DFT results

When tetragonal CaPtAu2 (P4/mmm) is calculated with r2SCAN, the principal EFG component V_zz at the Ca site is 1.38 ×10²¹ V/m², the EFG asymmetry parameter η at the Ca site is 0.00, the unsigned quadrupole coupling constant (QCC) of Ca is 1.36 MHz and the highest Ca NQR frequency is 0.291 MHz.
We ran r2SCAN on tetragonal CrCo2InC (P4/mmm) and found that its principal EFG component V_zz at the Cr site is -8.97 ×10²¹ V/m², its EFG asymmetry parameter η at the Cr site is 0.00, its unsigned quadrupole coupling constant (QCC) of Cr is 32.5 MHz, its highest Cr NQR frequency is 16.3 MHz, its principal EFG component V_zz at the Co site is 3.40 ×10²¹ V/m² and its EFG asymmetry parameter η at the Co site is 0.19.
When monoclinic CsCuHfTe2Se (P21/m) is calculated with r²SCAN+rVV10, the principal EFG component V_zz at the Cs site is -7.32 ×10²¹ V/m², the EFG asymmetry parameter η at the Cs site is 0.60, the unsigned quadrupole coupling constant (QCC) of Cs is 0.607 MHz, the highest Cs NQR frequency is 0.125 MHz, the principal EFG component V_zz at the Cu site is 1.98 ×10²¹ V/m² and the EFG asymmetry parameter η at the Cu site is 0.06.
When cubic Cs2KYF6 (Fm-3m) is calculated with r2SCAN, the principal EFG component V_zz at the Cs site is 0.00 ×10²¹ V/m², the principal EFG component V_zz at the K site is 0.00 ×10²¹ V/m², the principal EFG component V_zz at the Y site is 0.00 ×10²¹ V/m², the principal EFG component V_zz at the F site is -0.148 ×10²¹ V/m² and the EFG asymmetry parameter η at the F site is 0.00.
When orthorhombic C6H4CuN4O2 (P212121) is calculated with r²SCAN+rVV10, the principal EFG component V_zz at the Cu site is -16.0 ×10²¹ V/m², the EFG asymmetry parameter η at the Cu site is 0.94, the unsigned quadrupole coupling constant (QCC) of Cu is 85.2 MHz and the highest Cu NQR frequency is 48.5 MHz.
We ran r2SCAN on orthorhombic Sc6In5Al (Cmmm) and found that its principal EFG component V_zz at the Al site is -2.61 ×10²¹ V/m², its EFG asymmetry parameter η at the Al site is 0.07, its unsigned quadrupole coupling constant (QCC) of Al is 9.27 MHz and its highest Al NQR frequency is 2.78 MHz.
We ran r2SCAN on monoclinic Au5Zn2Al2 (C2/m) and found that its principal EFG component V_zz at the Zn site is 1.29 ×10²¹ V/m², its EFG asymmetry parameter η at the Zn site is 0.75, its unsigned quadrupole coupling constant (QCC) of Zn is 3.81 MHz, its highest Zn NQR frequency is 1.05 MHz, its principal EFG component V_zz at the Al site is 0.63 ×10²¹ V/m² and its EFG asymmetry parameter η at the Al site is 0.13.
We ran r²SCAN+rVV10 on triclinic C36H28CuN2O2 (P-1) and found that its principal EFG component V_zz at the N site is -3.79 ×10²¹ V/m², its EFG asymmetry parameter η at the N site is 0.94, its unsigned quadrupole coupling constant (QCC) of N is 1.87 MHz, its highest N NQR frequency is 1.85 MHz, its principal EFG component V_zz at the Cu site is 2.65 ×10²¹ V/m² and its EFG asymmetry parameter η at the Cu site is 0.66.
When rhombohedral Ca3Ag2Al7 (R-3m) is calculated with r2SCAN, the principal EFG component V_zz at the Ag site is -3.99 ×10²¹ V/m² and the EFG asymmetry parameter η at the Ag site is 0.00.
When monoclinic Rb2Cu3NiF12 (C2) is calculated with r²SCAN+U, the principal EFG component V_zz at the Rb site is 1.02 ×10²¹ V/m², the EFG asymmetry parameter η at the Rb site is 0.70, the unsigned quadrupole coupling constant (QCC) of Rb is 3.30 MHz, the highest Rb NQR frequency is 1.78 MHz, the principal EFG component V_zz at the Ni site is -1.45 ×10²¹ V/m² and the EFG asymmetry parameter η at the Ni site is 0.45.
We ran r2SCAN on monoclinic ScPd2Cu2 (C2/m) and found that its principal EFG component V_zz at the Sc site is 1.79 ×10²¹ V/m², its EFG asymmetry parameter η at the Sc site is 0.21, its unsigned quadrupole coupling constant (QCC) of Sc is 9.55 MHz, its highest Sc NQR frequency is 2.04 MHz, its principal EFG component V_zz at the Pd site is -5.82 ×10²¹ V/m² and its EFG asymmetry parameter η at the Pd site is 0.49.
When rhombohedral CsBiIn2I6 (R3) is calculated with r²SCAN+rVV10, the principal EFG component V_zz at the Cs site is 0.85 ×10²¹ V/m², the EFG asymmetry parameter η at the Cs site is 0.00, the unsigned quadrupole coupling constant (QCC) of Cs is 0.071 MHz, the highest Cs NQR frequency is 0.015 MHz, the principal EFG component V_zz at the Bi site is -0.26 ×10²¹ V/m² and the EFG asymmetry parameter η at the Bi site is 0.00.
When tetragonal LaCoNiP2 (I-4m2) is calculated with r2SCAN, the principal EFG component V_zz at the P site is 1.51 ×10²¹ V/m² and the EFG asymmetry parameter η at the P site is 0.17.
When orthorhombic La3SiN4F (Pnma) is calculated with r2SCAN, the principal EFG component V_zz at the Si site is -1.88 ×10²¹ V/m², the EFG asymmetry parameter η at the Si site is 0.20, the principal EFG component V_zz at the F site is -2.10 ×10²¹ V/m² and the EFG asymmetry parameter η at the F site is 0.69.
We ran r²SCAN+rVV10 on Na5Br4Cl (Immm) and found that its principal EFG component V_zz at the Cl site is 0.75 ×10²¹ V/m², its EFG asymmetry parameter η at the Cl site is 0.77, its unsigned quadrupole coupling constant (QCC) of Cl is 1.49 MHz and its highest Cl NQR frequency is 0.817 MHz.
We ran r²SCAN+rVV10 on monoclinic C6H8FeN8O2S2 (C2/c) and found that its principal EFG component V_zz at the S site is 21.2 ×10²¹ V/m², its EFG asymmetry parameter η at the S site is 0.11, its unsigned quadrupole coupling constant (QCC) of S is 35.6 MHz and its highest S NQR frequency is 17.8 MHz.
We ran r2SCAN on tetragonal NdB2C2 (P4/mbm) and found that its principal EFG component V_zz at the B site is 1.62 ×10²¹ V/m², its EFG asymmetry parameter η at the B site is 0.24, its unsigned quadrupole coupling constant (QCC) of B is 1.59 MHz, its highest B NQR frequency is 0.803 MHz, its principal EFG component V_zz at the C site is 2.11 ×10²¹ V/m² and its EFG asymmetry parameter η at the C site is 0.16.
We ran r2SCAN on orthorhombic CaLaSi3 (Cmcm) and found that its principal EFG component V_zz at the Ca site is -0.26 ×10²¹ V/m², its EFG asymmetry parameter η at the Ca site is 0.09, its unsigned quadrupole coupling constant (QCC) of Ca is 0.260 MHz, its highest Ca NQR frequency is 0.056 MHz, its principal EFG component V_zz at the La site is -2.58 ×10²¹ V/m² and its EFG asymmetry parameter η at the La site is 0.71.
We ran r2SCAN on tetragonal GdCo2B2 (I4/mmm) and found that its principal EFG component V_zz at the Gd site is -20.5 ×10²¹ V/m², its EFG asymmetry parameter η at the Gd site is 0.00, its unsigned quadrupole coupling constant (QCC) of Gd is 630 MHz, its highest Gd NQR frequency is 315 MHz, its principal EFG component V_zz at the Co site is 1.57 ×10²¹ V/m² and its EFG asymmetry parameter η at the Co site is 0.00.
We ran r2SCAN on Ca4MgIn3 (R-3m) and found that its principal EFG component V_zz at the Mg site is -0.12 ×10²¹ V/m², its EFG asymmetry parameter η at the Mg site is 0.00, its unsigned quadrupole coupling constant (QCC) of Mg is 0.573 MHz and its highest Mg NQR frequency is 0.172 MHz.
We ran r²SCAN+rVV10 on orthorhombic Fr2PdBi2 (Cmcm) and found that its principal EFG component V_zz at the Bi site is 54.6 ×10²¹ V/m², its EFG asymmetry parameter η at the Bi site is 0.01, its unsigned quadrupole coupling constant (QCC) of Bi is 557 MHz and its highest Bi NQR frequency is 92.8 MHz.
When AcNiTcO6 (P312) is calculated with r²SCAN+U, the principal EFG component V_zz at the Tc site is 0.068 ×10²¹ V/m², the EFG asymmetry parameter η at the Tc site is 0.00, the unsigned quadrupole coupling constant (QCC) of Tc is 0.212 MHz, the highest Tc NQR frequency is 0.035 MHz, the principal EFG component V_zz at the O site is 2.91 ×10²¹ V/m² and the EFG asymmetry parameter η at the O site is 0.37.
We ran r²SCAN+U on tetragonal CuFeCrO4 (P4122) and found that its principal EFG component V_zz at the Cu site is -22.7 ×10²¹ V/m², its EFG asymmetry parameter η at the Cu site is 0.05, its unsigned quadrupole coupling constant (QCC) of Cu is 121 MHz, its highest Cu NQR frequency is 60.3 MHz, its principal EFG component V_zz at the Fe site is -2.41 ×10²¹ V/m² and its EFG asymmetry parameter η at the Fe site is 0.64.
When hexagonal LaPdPb (P-62m) is calculated with r2SCAN, the principal EFG component V_zz at the La site is -1.43 ×10²¹ V/m², the EFG asymmetry parameter η at the La site is 0.62, the unsigned quadrupole coupling constant (QCC) of La is 7.11 MHz, the highest La NQR frequency is 1.46 MHz, the principal EFG component V_zz at the Pb site is 23.7 ×10²¹ V/m² and the EFG asymmetry parameter η at the Pb site is 0.07.
We ran r²SCAN+rVV10 on Ba5P2 (C2/c) and found that its principal EFG component V_zz at the P site is -1.75 ×10²¹ V/m² and its EFG asymmetry parameter η at the P site is 0.80.
We ran r²SCAN+rVV10 on La4CSe3 (P2/c) and found that its principal EFG component V_zz at the C site is -0.15 ×10²¹ V/m² and its EFG asymmetry parameter η at the C site is 0.58.
We ran r2SCAN on tetragonal TiTaMnRu (P4mm) and found that its principal EFG component V_zz at the Ti site is -0.40 ×10²¹ V/m², its EFG asymmetry parameter η at the Ti site is 0.00, its unsigned quadrupole coupling constant (QCC) of Ti is 2.41 MHz, its highest Ti NQR frequency is 0.516 MHz, its principal EFG component V_zz at the Ta site is 1.71 ×10²¹ V/m² and its EFG asymmetry parameter η at the Ta site is 0.00.
We ran r²SCAN+rVV10 on HfSnBr6 (P-31c) and found that its principal EFG component V_zz at the Hf site is -0.129 ×10²¹ V/m², its EFG asymmetry parameter η at the Hf site is 0.00, its unsigned quadrupole coupling constant (QCC) of Hf is 10.5 MHz, its highest Hf NQR frequency is 2.26 MHz, its principal EFG component V_zz at the Sn site is 1.27 ×10²¹ V/m² and its EFG asymmetry parameter η at the Sn site is 0.00.
We ran r2SCAN on cubic Mg4Rh7Sb6 (Im-3m) and found that its principal EFG component V_zz at the Mg site is 2.56 ×10²¹ V/m², its EFG asymmetry parameter η at the Mg site is 0.00, its unsigned quadrupole coupling constant (QCC) of Mg is 12.3 MHz, its highest Mg NQR frequency is 3.70 MHz, its principal EFG component V_zz at the Sb site is -2.10 ×10²¹ V/m² and its EFG asymmetry parameter η at the Sb site is 0.00.
When triclinic C14H13BrN2O2S (P-1) is calculated with r²SCAN+rVV10, the principal EFG component V_zz at the S site is 4.52 ×10²¹ V/m², the EFG asymmetry parameter η at the S site is 0.36, the unsigned quadrupole coupling constant (QCC) of S is 7.58 MHz, the highest S NQR frequency is 3.87 MHz, the principal EFG component V_zz at the Br site is 73.1 ×10²¹ V/m² and the EFG asymmetry parameter η at the Br site is 0.11.
We ran r2SCAN on orthorhombic YCoSi (Pnma) and found that its principal EFG component V_zz at the Y site is 4.77 ×10²¹ V/m², its EFG asymmetry parameter η at the Y site is 0.74, its principal EFG component V_zz at the Co site is 4.79 ×10²¹ V/m², its EFG asymmetry parameter η at the Co site is 0.84, its unsigned quadrupole coupling constant (QCC) of Co is 48.6 MHz and its highest Co NQR frequency is 9.63 MHz.
When monoclinic Cs2GeSe3 (C2/m) is calculated with r²SCAN+rVV10, the principal EFG component V_zz at the Ge site is -8.19 ×10²¹ V/m², the EFG asymmetry parameter η at the Ge site is 0.78, the unsigned quadrupole coupling constant (QCC) of Ge is 38.8 MHz and the highest Ge NQR frequency is 6.15 MHz.